Simulation summary

1. product complex of the gas-phase ligand exchange WOCl4 + Al(N(CH3)2)3 → WO(N(CH3)2)Cl3 + Al(N(CH3)2)2Cl, spin singlet: ωB97M-V//ωB97X-D3(BJ) (remark: not checked against measurements) enthalpy at 298 K relative to the separated reactants -181.7 kJ/mol
2. bare W(110), tetrakis(ethylmethylamido)hafnium adsorbed on a full inhibitor layer of butanethiol (bound by BuSH → C4H9* + S* + ½ H2; 2.7 per nm²), 1.48 nm² cell: optB88-vdW//r²SCAN+rVV10 (remark: not checked against measurements; its electronic state is in doubt) molecular adsorption energy (negative if bound) -1.35 eV
3. isolated neutral B–Zn atom pair, state: lowest found, energy reference: free atoms: scalar-relativistic PBE0 (remark: not checked against measurements) interaction energy (0.1 Å apart) 10545.9 eV, interaction energy (0.125 Å apart) 7328.1 eV, interaction energy (0.15 Å apart) 5313.4 eV, interaction energy (0.2 Å apart) 3018.4 eV, interaction energy (0.25 Å apart) 1856.8 eV, interaction energy (0.3 Å apart) 1223.0 eV
4. gaseous SiH2(NSi2H6), name: (disilylamido)dihydridosilicon: PBE0-D3(BJ)//ωB97X-D3(BJ) (remark: not checked against measurements) vertical ionization energy 7.80 eV, adiabatic ionization energy 6.70 eV, vertical electron affinity 0.77 eV, adiabatic electron affinity 1.64 eV, anion vertical detachment energy 2.43 eV